At the r2SCAN+rVV10 with PBEsol's Born charges and ε∞ level, rutile TiO2 with 2 Ga for Ti and 1 O vacancy in 12 formula units (lowest arrangement found, stress-free, space group Pmm2, the ideal rutile cell's axes a ≤ b, single domain at 0 K and fixed strain) (remark: this method missed its lab check; the cell is polar, so this may be a frozen ferroelectric's response; undoped rutile TiO2 comes out much too soft) shows a dielectric constant along c between fields of ±1 MV/cm of 227, a c-axis induced polarization at E = 1 MV/cm of 20.05 μC/cm2 and a charged energy density for a c-axis field of 1 MV/cm of 7.55 J/cm³. At the LDA level, perovskite YAlO3 (stress-free, space group Pnma, pseudocubic axes a ≤ b ≤ c, single domain at 0 K and fixed strain) (remark: not checked against measurements) shows a dielectric constant along c between fields of ±1 MV/cm of 16.3, a c-axis induced polarization at E = 1 MV/cm of 1.35 μC/cm2 and a charged energy density for a c-axis field of 1 MV/cm of 0.68 J/cm³. At the PBEsol level, Si-alloyed anatase TiO2 with 1 Si on the Ti sublattice per 8 formula units ((101) film at -2% biaxial strain, space group Cm, the ideal anatase cell's axes, single domain at 0 K and fixed strain) (remark: the same calculation in r2SCAN+rVV10 missed its lab check) shows an effective dielectric constant perpendicular to the film plane over a ±1 MV/cm field range of 45.9, a P_ind normal to the film (E = 1 MV/cm, stiffer sense) of 3.96 μC/cm2 and an electrostatic energy density stored at 1 MV/cm in the dielectrically stiffer direction along the film normal of 1.97 J/cm³. According to PBEsol, a (111) superlattice of rock-salt SrO and BaO (2 and 1 cation planes in turn, stress-free, space group P-3m1, pseudocubic axes a ≤ b ≤ c, single domain at 0 K and fixed strain) (remark: not checked against measurements) has a dielectric constant κ normal to the layers, averaged over the field range ±1 MV/cm of 28.6, an electric-field-induced polarisation along the stacking direction at 1 MV/cm of 2.44 μC/cm2 and a stored energy density U at 1 MV/cm along the stacking direction of 1.24 J/cm³. According to r2SCAN+rVV10 with PBEsol's Born charges and ε∞, perovskite LaScO3 ((001) film at +1% biaxial strain, space group P21/m, pseudocubic axes a ≤ b, single domain at 0 K and fixed strain) (remark: not checked against measurements) has an effective dielectric constant perpendicular to the film plane over a ±1 MV/cm field range of 28.7, a field-induced polarization perpendicular to the film at 1 MV/cm of 2.45 μC/cm2 and an ESD (1 MV/cm, field normal to film) of 1.22 J/cm³. According to LDA, Zr-doped rutile TiO2 (2 Zr replacing Ti in 8 formula units) (one quasi-random cell, stress-free, space group P1, the ideal rutile cell's axes a ≤ b, single domain at 0 K and fixed strain) (remark: the same calculation in r2SCAN+rVV10 missed its lab check; seems to include a switch that may be irreversible; the cell is polar, so this may be a frozen ferroelectric's response; undoped rutile TiO2 comes out much too soft) has a relative permittivity εr in the b direction from the D–E chord between ±1 MV/cm of 231, a change in b-axis polarization from 0 to 1 MV/cm, for the stiffer sign of the field of 12.39 μC/cm2, a charged energy density for a b-axis field of 1 MV/cm with the dielectrically stiffer polarity of 5.37 J/cm³, an induced polarisation along the b axis at 1 MV/cm (softer polarity) of 28.38 μC/cm2 and an energy-storage density W at E = 1 MV/cm (E ∥ b, softer polarity) of 5.46 J/cm³. According to PBEsol, (Bi, H) co-doped anatase TiO2 (1 Bi_Ti + 1 H_i in 8 f.u.) (stress-free P1 cell, most stable atomic arrangement found, axes from the ideal anatase lattice (a ≤ b), evaluated for a single domain at 0 K with strain clamped) (remark: the same calculation in r2SCAN+rVV10 missed its lab check; the cell is polar, so this may be a frozen ferroelectric's response) has a relative permittivity εr in the b direction from the D–E chord between ±1 MV/cm of 65.7, a change in b-axis polarization from 0 to 1 MV/cm, for the stiffer sign of the field of 5.13 μC/cm2, a charged energy density for a b-axis field of 1 MV/cm with the dielectrically stiffer polarity of 2.34 J/cm³, an induced polarisation along the b axis at 1 MV/cm (softer polarity) of 6.32 μC/cm2 and an energy-storage density W at E = 1 MV/cm (E ∥ b, softer polarity) of 2.92 J/cm³. According to LDA, Mg-substituted anatase TiO2 with 1 Mg on the Ti sublattice and 1 vacancy on the O sublattice per 12 f.u. (stress-free P1 cell, most stable atomic arrangement found, axes from the ideal anatase lattice (a ≤ b), evaluated for a single domain at 0 K with strain clamped) (remark: the same calculation in r2SCAN+rVV10 missed its lab check) has a dielectric constant along a between fields of ±1 MV/cm of 38.6, an induced dipole moment per unit volume along a at 1 MV/cm (stiffer bias polarity) of 3.29 μC/cm2, a volumetric energy density on charging to 1 MV cm⁻¹ in the dielectrically stiffer sense along a of 1.64 J/cm³, a dielectric polarisation induced along a by a 1 MV cm⁻¹ field in the higher-permittivity sense of 3.36 μC/cm2 and a volumetric energy density on charging to 1 MV cm⁻¹ in the dielectrically softer sense along a of 1.69 J/cm³. At the r2SCAN+rVV10 with PBEsol's Born charges and ε∞ level, Ruddlesden-Popper Sr3Ti2O7 with 2 Al for Ti and 1 O vacancy in 2 formula units (lowest arrangement found, stress-free, space group Cmmm, the ideal Ruddlesden-Popper cell's axes a ≤ b, single domain at 0 K and fixed strain) (remark: this method missed its lab check) shows a relative permittivity εr in the b direction from the D–E chord between ±1 MV/cm of 23.8, a b-axis polarization induced by an electric field of 1 MV/cm of 2.02 μC/cm2 and a charged energy density for a b-axis field of 1 MV/cm of 1.01 J/cm³. At the PBEsol level, Al-substituted rutile TiO2 (8-f.u. supercell, 2 Al_Ti, 1 oxygen vacancy) ((101) film commensurately strained to a IrO2 substrate, minimum-energy configuration among those examined, P1, ideal rutile crystal axes, single domain, 0 K, all strains held constant) (remark: the same calculation in r2SCAN+rVV10 missed its lab check; undoped rutile TiO2 comes out much too soft) shows an effective dielectric constant perpendicular to the film plane over a ±1 MV/cm field range of 67.2, a P_ind normal to the film (E = 1 MV/cm, stiffer sense) of 5.62 μC/cm2 and an electrostatic energy density stored at 1 MV/cm in the dielectrically stiffer direction along the film normal of 2.73 J/cm³. At the LDA level, rutile TiO2 with 1 Al for Ti and 1 interstitial H in 8 formula units (lowest arrangement found, (110) film at +2% biaxial strain, space group P1, the ideal rutile cell's axes a ≤ b, single domain at 0 K and fixed strain) (remark: the same calculation in r2SCAN+rVV10 missed its lab check; the cell is polar, so this may be a frozen ferroelectric's response; undoped rutile TiO2 comes out much too soft) shows an effective dielectric constant perpendicular to the film plane over a ±1 MV/cm field range of 78.7, a P_ind normal to the film (E = 1 MV/cm, stiffer sense) of 6.40 μC/cm2 and an electrostatic energy density stored at 1 MV/cm in the dielectrically stiffer direction along the film normal of 3.06 J/cm³. At the PBEsol level, SrTiO3 with the perovskite structure ((111) film clamped to the lattice of SrNbO3, space group Cc, pseudocubic axes a ≤ b ≤ c, single domain at 0 K and fixed strain) (remark: the same calculation in r2SCAN+rVV10 missed its lab check; the cell is polar, so this may be a frozen ferroelectric's response; omits the quantum motion that keeps real SrTiO3 non-polar) shows an effective dielectric constant perpendicular to the film plane over a ±1 MV/cm field range of 61.8, a P_ind normal to the film (E = 1 MV/cm, stiffer sense) of 5.16 μC/cm2 and an electrostatic energy density stored at 1 MV/cm in the dielectrically stiffer direction along the film normal of 2.58 J/cm³. At the LDA level, perovskite SrTiO3 with 1 Mg_Ti and 1 W_Ti substitutions in 4 formula units (lowest arrangement found, stress-free, space group P-1, pseudocubic axes a ≤ b ≤ c, single domain at 0 K and fixed strain) (remark: the same calculation in r2SCAN+rVV10 missed its lab check; omits the quantum motion that keeps real SrTiO3 non-polar) shows a dielectric constant along a between fields of ±1 MV/cm of 89.5, a ΔPa at E = 1 MV/cm of 7.83 μC/cm2 and a capacitive energy density at an a-axis electric field of 1 MV/cm of 3.56 J/cm³. According to LDA, Al-substituted rutile TiO2 (16-f.u. supercell, 2 Al_Ti, 1 oxygen vacancy) (lowest-energy config. found, (110) film, +1% biaxial strain, SG Cm, ideal rutile axes a ≤ b, single-domain, 0 K, const. strain) (remark: the same calculation in r2SCAN+rVV10 missed its lab check; the rutile cell can't hold a distortion that may lower it; for one orientation of the dopants; the cell is polar, so this may be a frozen ferroelectric's response; undoped rutile TiO2 comes out much too soft) has an effective dielectric constant perpendicular to the film plane over a ±1 MV/cm field range of 63.3, a P_ind normal to the film (E = 1 MV/cm, stiffer sense) of 5.49 μC/cm2 and an electrostatic energy density stored at 1 MV/cm in the dielectrically stiffer direction along the film normal of 2.70 J/cm³. According to LDA, anatase TiO2 with 4 interstitial H and 1 Ti vacancy in 8 formula units (stress-free P1 cell, most stable atomic arrangement found, axes from the ideal anatase lattice (a ≤ b), evaluated for a single domain at 0 K with strain clamped) (remark: the same calculation in r2SCAN+rVV10 missed its lab check) has a dielectric constant along a between fields of ±1 MV/cm of 41.3, an induced dipole moment per unit volume along a at 1 MV/cm (stiffer bias polarity) of 3.56 μC/cm2, a volumetric energy density on charging to 1 MV cm⁻¹ in the dielectrically stiffer sense along a of 1.77 J/cm³, a dielectric polarisation induced along a by a 1 MV cm⁻¹ field in the higher-permittivity sense of 3.57 μC/cm2 and a volumetric energy density on charging to 1 MV cm⁻¹ in the dielectrically softer sense along a of 1.78 J/cm³. At the LDA level, rutile TiO2 with 4 Te for Ti in 8 formula units (one quasi-random cell, stress-free, space group P1, the ideal rutile cell's axes a ≤ b, single domain at 0 K and fixed strain) (remark: the same calculation in r2SCAN+rVV10 missed its lab check; functionals give different forms of the rutile cell; the cell is polar, so this may be a frozen ferroelectric's response; undoped rutile TiO2 comes out much too soft) shows a dielectric constant along c between fields of ±1 MV/cm of 61.6, a dielectric polarization induced by a c-axis bias of 1 MV/cm of the stiffer polarity of 5.08 μC/cm2, an energy storage density at 1 MV/cm in the stiffer direction along the c axis of 2.49 J/cm³, a P_ind (1 MV/cm, c axis, softer polarity) of 5.65 μC/cm2 and a stored energy density at 1 MV/cm along c (softer field polarity) of 2.89 J/cm³. According to PBEsol, Al-substituted rutile TiO2 (8-f.u. supercell, 2 Al_Ti, 1 oxygen vacancy) (epitaxial (100) film at +1% biaxial strain, lowest in energy of the configurations tested, P1, referred to ideal rutile axes, mechanically clamped monodomain at 0 K) (remark: the same calculation in r2SCAN+rVV10 missed its lab check; undoped rutile TiO2 comes out much too soft) has an effective dielectric constant perpendicular to the film plane over a ±1 MV/cm field range of 28.7, a P_ind normal to the film (E = 1 MV/cm, stiffer sense) of 2.41 μC/cm2 and an electrostatic energy density stored at 1 MV/cm in the dielectrically stiffer direction along the film normal of 1.19 J/cm³. At the PBEsol level, rutile TiO2 with 2 Y for Ti and 1 O vacancy in 8 formula units (lowest arrangement found, (110) film clamped to the lattice of MoO2, space group C2, the ideal rutile cell's axes a ≤ b, single domain at 0 K and fixed strain) (remark: the same calculation in r2SCAN+rVV10 missed its lab check; the rutile cell is partly reconstructed; functionals give different space groups; for one orientation of the dopants; undoped rutile TiO2 comes out much too soft) shows an effective dielectric constant perpendicular to the film plane over a ±1 MV/cm field range of 10.3, a field-induced polarization perpendicular to the film at 1 MV/cm of 0.82 μC/cm2 and an ESD (1 MV/cm, field normal to film) of 0.41 J/cm³. At the LDA level, RP Sr2HfO4 ((001) film at -2% biaxial strain, space group Pbca, the ideal Ruddlesden-Popper cell's axes a ≤ b, single domain at 0 K and fixed strain) (remark: not checked against measurements) shows an effective dielectric constant perpendicular to the film plane over a ±1 MV/cm field range of 13.8, a field-induced polarization perpendicular to the film at 1 MV/cm of 1.14 μC/cm2 and an ESD (1 MV/cm, field normal to film) of 0.57 J/cm³. According to PBEsol, perovskite CaTiO3 with 4 La for Ca and 4 Ga for Ti in 8 formula units (one quasi-random cell, stress-free, space group P1, pseudocubic axes a ≤ b ≤ c, single domain at 0 K and fixed strain) (remark: the same calculation in r2SCAN+rVV10 missed its lab check; the perovskite cell's tilts and polarity may come from its cation order; the cell is polar, so this may be a frozen ferroelectric's response; r2SCAN+rVV10 overestimates undoped CaTiO3's permittivity) has a relative permittivity εr in the b direction from the D–E chord between ±1 MV/cm of 75.0, a change in b-axis polarization from 0 to 1 MV/cm, for the stiffer sign of the field of 5.83 μC/cm2, a charged energy density for a b-axis field of 1 MV/cm with the dielectrically stiffer polarity of 2.51 J/cm³, an induced polarisation along the b axis at 1 MV/cm (softer polarity) of 7.28 μC/cm2 and an energy-storage density W at E = 1 MV/cm (E ∥ b, softer polarity) of 2.98 J/cm³. According to PBEsol, perovskite SrTiO3 with 4 Ca for Sr in 8 formula units (one quasi-random cell, stress-free, space group Pmm2, pseudocubic axes a ≤ b ≤ c, single domain at 0 K and fixed strain) (remark: the same calculation in r2SCAN+rVV10 missed its lab check; the perovskite cell's tilts and polarity may come from its cation order; the cell is polar, so this may be a frozen ferroelectric's response; omits the quantum motion that keeps real SrTiO3 non-polar) has a relative permittivity εr in the b direction from the D–E chord between ±1 MV/cm of 184, a b-axis polarization induced by an electric field of 1 MV/cm of 16.22 μC/cm2 and a charged energy density for a b-axis field of 1 MV/cm of 6.23 J/cm³. At the r2SCAN+rVV10 with PBEsol's Born charges and ε∞ level, rutile TiO2 with 1 Al for Ti and 1 interstitial H in 8 formula units (lowest arrangement found, (110) film clamped to the lattice of RuO2, space group P1, the ideal rutile cell's axes a ≤ b, single domain at 0 K and fixed strain) (remark: this method missed its lab check; the cell is polar, so this may be a frozen ferroelectric's response; undoped rutile TiO2 comes out much too soft) shows an effective dielectric constant perpendicular to the film plane over a ±1 MV/cm field range of 151, a P_ind normal to the film (E = 1 MV/cm, stiffer sense) of 11.04 μC/cm2 and an electrostatic energy density stored at 1 MV/cm in the dielectrically stiffer direction along the film normal of 4.93 J/cm³. According to PBEsol, Sn-doped SrTiO3 perovskite (4 Sn replacing Ti per 8 f.u.) (one quasi-random cell, stress-free, space group Cc, pseudocubic axes a ≤ b ≤ c, single domain at 0 K and fixed strain) (remark: the same calculation in r2SCAN+rVV10 missed its lab check; seems to include a switch that may be irreversible; the cell is polar, so this may be a frozen ferroelectric's response; its symmetry isn't settled; omits the quantum motion that keeps real SrTiO3 non-polar) has a dielectric constant along a between fields of ±1 MV/cm of 91.1, an induced dipole moment per unit volume along a at 1 MV/cm (stiffer bias polarity) of 4.35 μC/cm2, a volumetric energy density on charging to 1 MV cm⁻¹ in the dielectrically stiffer sense along a of 2.01 J/cm³, a dielectric polarisation induced along a by a 1 MV cm⁻¹ field in the higher-permittivity sense of 11.61 μC/cm2 and a volumetric energy density on charging to 1 MV cm⁻¹ in the dielectrically softer sense along a of 3.63 J/cm³. At the LDA level, In-substituted anatase TiO2 with 2 In on the Ti sublattice and 1 vacancy on the O sublattice per 12 f.u. (stress-free P1 cell, most stable atomic arrangement found, axes from the ideal anatase lattice (a ≤ b), evaluated for a single domain at 0 K with strain clamped) (remark: the same calculation in r2SCAN+rVV10 missed its lab check) shows a dielectric constant along a between fields of ±1 MV/cm of 35.5, an induced dipole moment per unit volume along a at 1 MV/cm (stiffer bias polarity) of 3.02 μC/cm2, a volumetric energy density on charging to 1 MV cm⁻¹ in the dielectrically stiffer sense along a of 1.50 J/cm³, a dielectric polarisation induced along a by a 1 MV cm⁻¹ field in the higher-permittivity sense of 3.09 μC/cm2 and a volumetric energy density on charging to 1 MV cm⁻¹ in the dielectrically softer sense along a of 1.55 J/cm³. According to LDA, Gd-substituted rutile TiO2 (12-f.u. supercell, 2 Gd_Ti, 1 oxygen vacancy) (lowest in energy of the configurations sampled, zero-stress P1 structure, undistorted rutile axes a ≤ b, monodomain at 0 K with strain held fixed) (remark: the same calculation in r2SCAN+rVV10 missed its lab check; the rutile cell is partly reconstructed; the rutile cell can't hold a distortion that may lower it; seems to include a switch that may be irreversible; the cell is polar, so this may be a frozen ferroelectric's response; undoped rutile TiO2 comes out much too soft) has a dielectric constant along c between fields of ±1 MV/cm of 123, a dielectric polarization induced by a c-axis bias of 1 MV/cm of the stiffer polarity of 6.76 μC/cm2, an energy storage density at 1 MV/cm in the stiffer direction along the c axis of 3.06 J/cm³, a P_ind (1 MV/cm, c axis, softer polarity) of 14.80 μC/cm2 and a stored energy density at 1 MV/cm along c (softer field polarity) of 6.31 J/cm³. At the LDA level, BaSnO3 with the perovskite structure ((110) film at +2% biaxial strain, space group Ibam, pseudocubic axes a ≤ b, single domain at 0 K and fixed strain) (remark: not checked against measurements; the gap is narrow, which makes responses unsure) shows an effective dielectric constant perpendicular to the film plane over a ±1 MV/cm field range of 19.2, a field-induced polarization perpendicular to the film at 1 MV/cm of 1.61 μC/cm2 and an ESD (1 MV/cm, field normal to film) of 0.80 J/cm³. At the PBEsol level, Zr-alloyed anatase TiO2 with 1 Zr on the Ti sublattice per 8 formula units ((101) film at -2% biaxial strain, space group Cm, the ideal anatase cell's axes, single domain at 0 K and fixed strain) (remark: the same calculation in r2SCAN+rVV10 missed its lab check; the cell is polar, so this may be a frozen ferroelectric's response) shows an effective dielectric constant perpendicular to the film plane over a ±1 MV/cm field range of 82.5, a P_ind normal to the film (E = 1 MV/cm, stiffer sense) of 5.88 μC/cm2 and an electrostatic energy density stored at 1 MV/cm in the dielectrically stiffer direction along the film normal of 2.87 J/cm³. At the PBEsol level, TiO2 in the rutile structure with In on 2 of the Ti sites and F on 2 of the O sites in 8 formula units (lowest arrangement found, stress-free, space group Amm2, the ideal rutile cell's axes a ≤ b, single domain at 0 K and fixed strain) (remark: the same calculation in r2SCAN+rVV10 missed its lab check; undoped rutile TiO2 comes out much too soft) shows a relative permittivity εr in the b direction from the D–E chord between ±1 MV/cm of 61.5, a change in b-axis polarization from 0 to 1 MV/cm, for the stiffer sign of the field of 5.23 μC/cm2, a charged energy density for a b-axis field of 1 MV/cm with the dielectrically stiffer polarity of 2.54 J/cm³, an induced polarisation along the b axis at 1 MV/cm (softer polarity) of 5.48 μC/cm2 and an energy-storage density W at E = 1 MV/cm (E ∥ b, softer polarity) of 2.71 J/cm³. According to PBEsol, Y-substituted rutile TiO2 (8-f.u. supercell, 2 Y_Ti, 1 oxygen vacancy) (lowest-energy config. found, zero-stress cell, s.g. Imm2, ideal-rutile axes a ≤ b, monodomain, const. strain, 0 K) (remark: the same calculation in r2SCAN+rVV10 missed its lab check; undoped rutile TiO2 comes out much too soft) has a dielectric constant along c between fields of ±1 MV/cm of 45.4, a c-axis induced polarization at E = 1 MV/cm of 3.93 μC/cm2 and a charged energy density for a c-axis field of 1 MV/cm of 1.96 J/cm³. According to r2SCAN+rVV10 with PBEsol's Born charges and ε∞, anatase-type TiO2 containing 2 oxygen vacancies and 4 Ti-site Al for every 12 formula units (single quasirandom P1 supercell at zero stress, a ≤ b along the ideal anatase axes, single-domain state at 0 K with strain held fixed) (remark: this method missed its lab check) has a relative permittivity εr in the b direction from the D–E chord between ±1 MV/cm of 14.8, a change in b-axis polarization from 0 to 1 MV/cm, for the stiffer sign of the field of 1.22 μC/cm2, a charged energy density for a b-axis field of 1 MV/cm with the dielectrically stiffer polarity of 0.61 J/cm³, an induced polarisation along the b axis at 1 MV/cm (softer polarity) of 1.23 μC/cm2 and an energy-storage density W at E = 1 MV/cm (E ∥ b, softer polarity) of 0.62 J/cm³. According to PBEsol, RP Ca3Ti2O7 ((001) film at -2% biaxial strain, space group Cmc21, the ideal Ruddlesden-Popper cell's axes a ≤ b, single domain at 0 K and fixed strain) (remark: the same calculation in r2SCAN+rVV10 missed its lab check; the cell is polar, so this may be a frozen ferroelectric's response) has an effective dielectric constant perpendicular to the film plane over a ±1 MV/cm field range of 30.7, a field-induced polarization perpendicular to the film at 1 MV/cm of 2.63 μC/cm2 and an ESD (1 MV/cm, field normal to film) of 1.31 J/cm³. According to PBEsol, a (101) superlattice of rutile TiO2 and ZrO2 (1 and 1 cation planes in turn, stress-free, space group Pc, the ideal rutile cell's axes, single domain at 0 K and fixed strain) (remark: the same calculation in r2SCAN+rVV10 missed its lab check; the cell is polar, so this may be a frozen ferroelectric's response; undoped rutile TiO2 comes out much too soft) has a dielectric constant κ normal to the layers, averaged over the field range ±1 MV/cm of 66.0, a polarization induced by 1 MV/cm (normal to the layers, in the stiffer sense) of 5.65 μC/cm², an energy density stored at 1 MV/cm (normal to the layers, in the stiffer sense) of 2.80 J/cm³, a polarization induced by 1 MV/cm (normal to the layers, in the softer sense) of 5.86 μC/cm² and an energy density stored at 1 MV/cm (normal to the layers, in the softer sense) of 2.89 J/cm³.